Calculated properties

| Crystal | Space group | System | Method | Remark | Result |
|---|---|---|---|---|---|
| InPt5Ge | P4/mmm, #123 | - | DFT (PBEsol) | - | formation energy -0.40 eV per atom |
| Zr2CO | R-3m, #166 | uniaxial [0001] strain of +0.5% | HISS+SOC | - | theoretical band gap 0.00 eV |
| Ni3RhAl6 | Amm2 | - | TPSS | - | density of states within about 0.4 eV of the Fermi level 0.348 states/eV per atom |
| ScAcTeO6 | P312, #149 | uniaxial [0001] strain of -2% | hybrid DFT (HSE06) | - | theoretical band gap 4.86 eV |
| Pb3HfTi2O9 | P4mm | - | r2SCAN+rVV10 | doubtful: it relaxed to a cell whose proportions differ from the given one's by over 8% | formation energy -2.66 eV per atom |
| UCu3O4 | I4/mmm, #139 | - | LDA+U | doubtful | theoretical band gap 0.00 eV |
| Ga2VTi3N2 | P3m1, #156 | - | rev-vdW-DF2 | doubtful: it includes the strain energy of another functional's geometry | formation energy -1.22 eV per atom |
| AgCdTa | P4/nmm, #129 | - | r2SCAN-L | - | density of states within about 0.2 eV of the Fermi level 0.648 states/eV per atom |
| Rb2Se | Fdd2 | on the lattice of Cs2Se | DFT (r2SCAN) | - | theoretical smallest direct gap 1.923 eV |
| Ni2HfSi2 | I4/mmm, #139 | uniaxial [001] strain of +2%, laterally clamped | DFT (PBEsol) | - | density of states within about 0.2 eV of the Fermi level 0.572 states/eV per atom; Drude plasma energy (mean over directions) 5.251 eV; Drude plasma energy (in the basal plane) 4.542 eV; Drude plasma energy (along c) 6.439 eV; resistivity times mean free path, ρλ (mean over directions) 9.833 10⁻¹⁶ Ω m²; resistivity times mean free path, ρλ (in the basal plane) 12.04 10⁻¹⁶ Ω m² |
| Hg3CaF8 | Pm-3m, #221 | - | DFT (PBEsol) | - | transverse speed of sound in a polycrystal 1.552 km/s; elastic Debye temperature 217.2 K |
| MgMoRh2 | P4/mmm | - | DFT (r2SCAN) | - | volume 14.7 Å³ per atom |